Calculated properties

crystal, space group, case, functional, remark, result
cubic AlPtV6, "Pm-3, cubic", -, r2SCAN, -, density of states within about 0.4 eV of the Fermi level 1.100 states/eV per atom
WIr8, I4/mmm, "Ag substituting for Ir (next to 11 Ir and 1 W), 1 in 24", BLYP, -, density of states within about 0.4 eV of the Fermi level 0.809 states/eV per atom
rhombohedral C5CrTaTi3, "R3m, rhombohedral", -, r2SCAN+rVV10, -, density of states within about 0.4 eV of the Fermi level 0.287 states/eV per atom; spin polarisation near the Fermi level 39.53 %; largest spin moment on one atom 2.118 μB
NiCu3Al2, P3m1, -, v2-sregTM, "doubtful: a missing or small moment may come from starting with too little spin, or none", density of states within about 0.4 eV of the Fermi level 0.519 states/eV per atom
trigonal CrN3TiW, "P3m1, trigonal", "Ni at the Cr position (NiCr), 1 of 4 replaced", LDA, -, density of states within about 0.4 eV of the Fermi level 0.577 states/eV per atom
tetragonal FeInMn2N, "P4/mmm, tetragonal", "neutral Fe on the In site (FeIn), 30-atom simulation cell", r2SCAN+rVV10, -, density of states within about 0.4 eV of the Fermi level 0.462 states/eV per atom; spin polarisation near the Fermi level -38.60 %; net spin moment of the cell 57.23 μB; largest spin moment on one atom 3.317 μB
trigonal CrHf2N6Zr3, "P-3m1, trigonal", "vanadium at the Hf position, 1 of 6 replaced", HSE06, -, density of states within about 0.4 eV of the Fermi level 0.199 states/eV per atom; spin polarisation near the Fermi level -23.01 %; net spin moment of the cell 10.06 μB; largest spin moment on one atom 2.526 μB
SrAg3Ga, I4mm, "neutral Ga vacancy, 25-atom cell", HISS, -, density of states within about 0.4 eV of the Fermi level 0.309 states/eV per atom
tetragonal iron disilicide, "P4/mmm, tetragonal", "Co at the Fe position (CoFe), 12.5% Co substitution", PBEsol, -, density of states within about 0.4 eV of the Fermi level 0.432 states/eV per atom; spin polarisation near the Fermi level 5.59 %; largest spin moment on one atom 0.226 μB
tetragonal Hf3Si2, "P4/mbm, tetragonal", "Pd at the Si position (PdSi), 4.17% Pd substitution", BEEF-vdW, -, density of states within about 0.4 eV of the Fermi level 0.684 states/eV per atom
tetragonal Co3GaSc4, "P4/mmm, tetragonal", -, r2SCAN, -, density of states within about 0.4 eV of the Fermi level 0.435 states/eV per atom; spin polarisation near the Fermi level 9.31 %; largest spin moment on one atom 1.285 μB
Mo2Re2S7Se, Pm, "neutral S vacancy (site 1 of 7), 24-atom cell", rVV10, -, density of states within about 0.4 eV of the Fermi level 0.404 states/eV per atom
tetragonal AgCuGe2La, "I-4m2, tetragonal", -, r2SCAN+SOC, -, density of states within about 0.4 eV of the Fermi level 0.262 states/eV per atom
tetragonal Al8Au4CaSi, "P4mm, tetragonal", "Pt at the Au position (PtAu) (site 4 of 4), 1 of 8 replaced", HSE06, -, density of states within about 0.4 eV of the Fermi level 0.246 states/eV per atom
cubic Cl6Fr2Ta, "Fm-3m, cubic", -, HSE03, -, density of states within about 0.4 eV of the Fermi level 0.844 states/eV per atom
orthorhombic Ba5InSi2, "Fmmm, orthorhombic", -, mBEEF, -, density of states within about 0.4 eV of the Fermi level 0.794 states/eV per atom
BaPdAgSb2, Cmme, -, r2SCAN+SOC, -, density of states within about 0.4 eV of the Fermi level 0.362 states/eV per atom
tetragonal Pd6TaZn, "P4/mmm, tetragonal", "neutral C interstitial defect (C_i), 32-atom simulation cell", PBEsol, -, density of states within about 0.4 eV of the Fermi level 0.379 states/eV per atom
hexagonal Al3Ge2Mg3Pt, "P-62m, hexagonal", "Pb at the Ge position (PbGe), 1 of 6 replaced", LDA, -, density of states within about 0.4 eV of the Fermi level 0.225 states/eV per atom
trigonal As4TiZr3, "P3m1, trigonal", "neutral missing Zr atom (VZr) (site 2 of 3), 32-atom simulation cell", r2SCAN, -, density of states within about 0.4 eV of the Fermi level 0.434 states/eV per atom
tetragonal AgAl, "I4mm, tetragonal", "neutral missing Ag atom (VAg) (site 4 of 4), 24-atom simulation cell", r2SCAN, -, density of states within about 0.4 eV of the Fermi level 0.354 states/eV per atom
orthorhombic Al4Au3MgSr2, "C222, orthorhombic", -, r2SCAN-L, -, density of states within about 0.4 eV of the Fermi level 0.491 states/eV per atom
monoclinic TaTi4W13, "Cm, monoclinic", well-separated dopants, r2SCAN, -, density of states within about 0.4 eV of the Fermi level 0.749 states/eV per atom
BaPdSn3, I4mm, "neutral Pd interstitial, 25-atom cell", r2SCAN+D3(BJ), -, density of states within about 0.4 eV of the Fermi level 0.315 states/eV per atom
trigonal S3SeSnTa, "P3m1, trigonal", "Pb at the Sn position (PbSn), 1 of 4 replaced", optB88-vdW, -, density of states within about 0.4 eV of the Fermi level 0.320 states/eV per atom
Nb3MoCo8, P3m1, "neutral Nb vacancy (next to 12 Co, 1 Mo and 3 Nb), 36-atom cell", PBEsol, -, density of states within about 0.4 eV of the Fermi level 1.457 states/eV per atom; spin polarisation near the Fermi level -6.87 %; net spin moment of the cell 11.59 μB; largest spin moment on one atom 0.730 μB
tetragonal Co2Si2Zr, "I4/mmm, tetragonal", -, HISS, -, density of states within about 0.4 eV of the Fermi level 0.268 states/eV per atom
orthorhombic Ni2SbSn, "Pbcm, orthorhombic", -, PBEsol, -, density of states within about 0.4 eV of the Fermi level 0.491 states/eV per atom; shear modulus (Hill average) 60.50 GPa; Young's modulus (Hill average) 157.4 GPa; Poisson's ratio (Hill average) 0.301; longitudinal speed of sound in a polycrystal 4.893 km/s; transverse speed of sound in a polycrystal 2.610 km/s
tetragonal Cu3Ti2, "I4/mmm, tetragonal", -, LDA, -, density of states within about 0.4 eV of the Fermi level 0.959 states/eV per atom; largest spin moment on one atom 0.000 μB
monoclinic tungsten diphosphide, "C2/m, monoclinic", "Ag at the W position (AgW), 10% Ag substitution", PBEsol, -, density of states within about 0.4 eV of the Fermi level 0.360 states/eV per atom
monoclinic Se8SnV2Zr, "C2, monoclinic", -, rMS-RPBEl, -, density of states within about 0.4 eV of the Fermi level 0.417 states/eV per atom; spin polarisation near the Fermi level 62.49 %; largest spin moment on one atom 1.445 μB
orthorhombic AgAl4Ca2Ga3, "C222, orthorhombic", "Ge at the Ga position (GeGa) (4-fold site), 1 of 9 replaced", r2SCAN, -, density of states within about 0.4 eV of the Fermi level 0.245 states/eV per atom